Simulation summary

An O atom (bonded to 2 In and 1 Ga; to 3 In and 1 Ga without the defect; 3.96 Å from the defect) at an O vacancy holding one H (charge -1; as H on metal; the missing O was bonded to 1 In and 2 Ga; nearest metals Ga at 1.5 Å, In at 1.6 Å, Ga at 2.3 Å, Ga at 3.3 Å and In at 3.4 Å) in amorphous In-Ga oxide (In:Ga = 1:2) was studied in r2SCAN (remark: not checked against measurements; a learned potential made the glass; metals trap two of the electrons, and in HSE06 such forms are almost never as stable as charge +1; without the cell's charged background, about 0.2 eV higher per unit of positive charge; with the core hole its sign may differ), where its initial-state O 1s binding-energy shift (relative to its element's mean in the defect-free film) equals 0.21 eV and its initial-state O 1s binding-energy shift (relative to the same atom without the defect) equals -0.43 eV.
Within r2SCAN, an O atom (bonded to 4 Ga; 3.01 Å from the defect) at interstitial H (charge +1; as a hydroxyl; nearest metals Ga at 2.4 Å, Ga at 2.5 Å, Ga at 2.9 Å, In at 3.0 Å and Ga at 3.1 Å) in amorphous In-Ga oxide (In:Ga = 1:5) (remark: not checked against measurements; a learned potential made the glass; includes a lasting rearrangement of the glass; without the cell's charged background, about 0.2 eV higher per unit of positive charge; with the core hole its sign may differ) is found to have an initial-state O 1s binding-energy shift (relative to its element's mean in the defect-free film) of 0.27 eV and an initial-state O 1s binding-energy shift (relative to the same atom without the defect) of -0.09 eV.
An O atom (bonded to 1 Ga and 3 Zn; 3.73 Å from the defect) at interstitial H (charge -1; as a hydroxyl; nearest metals Zn at 2.3 Å, Zn at 2.3 Å, Zn at 2.4 Å, Zn at 2.6 Å and Zn at 2.9 Å) in amorphous oxide of Ga and Zn in the atomic ratio 1:5 was studied in r2SCAN (remark: not checked against measurements; a learned potential made the glass; it may ionize in a larger cell; metals trap two of the electrons, and in HSE06 such forms are almost never as stable as charge +1; includes a lasting rearrangement of the glass; without the cell's charged background, about 0.2 eV higher per unit of positive charge; with the core hole its sign may differ), where its initial-state O 1s binding-energy shift (relative to its element's mean in the defect-free film) equals -0.21 eV and its initial-state O 1s binding-energy shift (relative to the same atom without the defect) equals -0.08 eV.
Within r2SCAN, an O atom (bonded to 1 In and 3 Zn; 2.77 Å from the defect) at an O vacancy (charge +2; the missing O was bonded to 1 In and 2 Zn; nearest metals Zn at 2.1 Å, Zn at 2.1 Å, In at 2.5 Å, In at 3.4 Å and Zn at 3.5 Å) in amorphous In-Zn oxide (In:Zn = 1:1) (remark: not checked against measurements; a learned potential made the glass; without the cell's charged background, about 0.2 eV higher per unit of positive charge; with the core hole its sign may differ) is found to have an initial-state O 1s binding-energy shift (relative to its element's mean in the defect-free film) of 0.13 eV and an initial-state O 1s binding-energy shift (relative to the same atom without the defect) of 0.15 eV.